Simulation summary

Formula & Space group & Case & Functional & Remark & Result \\
\hline
bare Ta(110) surface & - & surface Ta atom (bonded to 10 Ta, and to N of the adsorbate; level with the adsorbate-free surface's top heavy atom; one of 2 alike) beside reacted NO (split into N (on Ta) and O (on Ta)), coverage 0.81 per nm² & r2SCAN ΔSCF on r2SCAN+rVV10 geometries & other products may be lower & Ta 4f7/2 core-level binding energy (CLBE, Fermi-level reference, aligned to one measured peak) 22.26 eV; Ta 4f7/2 chemical shift referenced to the substrate's own Ta 4f7/2 line 0.69 eV; Ta 4f7/2 BE shift from the substrate line (initial-state part only) 0.82 eV; final-state contribution to the Ta 4f7/2 core-level shift relative to the substrate peak -0.13 eV \\
monoclinic ZrO$_2$ & P2$_1$/c & Be-for-Zr substitution, charge -1, spin 1/2, about C1 symmetry, nucleus: O with 3 Zr at 2.10 to 2.20 Å and 1 O at 2.19 Å, 2.19 Å from the atom with the most spin & DD-PBE0 on HSE06 geometries & this charge is never the stable one & ¹⁷O hyperfine coupling (A$_{xx}$ + A$_{yy}$ + A$_{zz}$)/3 -52.1 MHz; electron–nuclear dipolar coupling constant T for ¹⁷O (A∥ = A$_{iso}$ + 2T) -53.1 MHz; e²qQ/h for ¹⁷O -5.73 MHz; spin density integrated over the atom's Voronoi cell 0.330 electrons \\
originally adsorbate-free NiSi(010) (space group setting Pnma, shortest cell edge b) after an uptake of 28.3 O atoms/nm² & - & 1.13 nm² cell & r2SCAN+rVV10 & a rebuilt layer, which a real surface needn't reach; r2SCAN+rVV10's magnetism here may be an artefact; the starting surface has a lower form & number of broken back bonds per cell 101 \\
solid B3N3Cl6 (SMILES ClB1N(Cl)B(Cl)N(Cl)B(Cl)N1Cl) & - & molecular crystal, space group R3, 1 formula unit per primitive cell & rev-vdW-DF2 & - & density 2.149 g/cm³; lattice constant a 8.806 Å; lattice constant c 9.912 Å; lowest zone-center optical phonon frequency 65 cm⁻¹ \\
ordered Hf$_{0.5}$Zr$_{0.5}$O$_2$ & Pc & Zn-for-Hf substitution, polar orthorhombic phase, Hf and Zr in alternate (001) planes, charge -1, spin 1/2, about C1 symmetry, nucleus: Hf with 7 O at 2.03 to 2.27 Å, 4.69 Å from the atom with the most spin & DD-PBE0 on HSE06 geometries & this charge is never the stable one & spin density integrated over the atom's Voronoi cell 0.001 electrons \\
adsorbed Zn(C$_2$H$_5$)$_2$ on Mo(110) with preadsorbed Cl at 8.0 atoms/nm² & - & 1.12 nm² cell & rev-vdW-DF2 & a rough estimate, and no saddle & penetration barrier through the adlayer, relative to the gas-phase molecule 0.25 eV \\
amorphous InZnO_x (In/Zn = 1/2) & - & O atom (bonded to 1 In and 3 Zn at 1.96 to 2.09 Å), defect-free, quenched sample 4 & DFT (r2SCAN) & such values missed their lab check; a learned potential made the glass & ¹⁷O NMR quadrupolar coupling parameter C_Q 1.82 MHz; η$_Q$ 0.33 \\
C & Fd-3m & Be on C's site next to Si on C's site, charge -1, spin 1/2, about C3v symmetry & hybrid DFT (HSE06) & - & sum of Be atomic spin populations 0.23 electrons; sum of C atomic spin populations 0.47 electrons; sum of Si atomic spin populations 0.29 electrons \\
cubic W & Pm-3n & A15 structure, in shear on (001) along [110], other stresses relaxed & DFT (r2SCAN) & past the first instability in r2SCAN & lowest phonon frequency at 28% shear strain (small-supercell wavevectors, translational modes excluded, negative if imaginary) -1.21 THz \\
NH$_3$* dissociation to NH$_2$* + H* on O/Rh(111) with 11.9 O atoms/nm² & - & 1.01 nm² cell & RPBE//rev-vdW-DF2 & - & forward barrier E$_a$,fwd, referenced to the adsorbed reactant 2.24 eV; transition-state energy relative to the separately adsorbed products 0.67 eV; TS energy vs. gas-phase reactant 1.39 eV; ΔE$_{TS}$ relative to the clean surface (gas-phase reference for both) 0.46 eV \\
SiO$_2$(101) (α-cristobalite, OSiMe3: 2.4 nm⁻², OH: 2.4 nm⁻²) & - & P atom (in a molecule with no bond to the surface; bonded to 3 O and C) of intact adsorbed BuPO3H2, coverage 0.61 per nm² & HSE06 ΔSCF on r2SCAN+rVV10 geometries & its lab check passed, but had no case like this; one of several forms of this termination & P 2p3/2 binding energy (referenced to the vacuum level of the adsorbate-free surface, calibrated to one measured line) 138.34 eV \\
o-HfO$_2$ & Pca2$_1$ & defect pair of a Si-for-Hf substitution and an O vacancy defect, charge -3, spin 1/2, on the O site with 3 Hf at a mean 2.10 Å, about C1 symmetry, nucleus: Hf with 6 O at 2.08 to 2.76 Å and 1 Si at 2.59 Å, 2.59 Å from the atom with the most spin & DD-PBE0 on HSE06 geometries & the electron may be partly the host's own & spin density integrated over the atom's Voronoi cell 0.215 electrons \\